First-principles data

Formula; Space group; Method; Line resistivity at 8 nm linewidth and 300 K (square cross-section) [uOhm cm]
LaIrSi3; I4mm; DFT (PBEsol); 45.5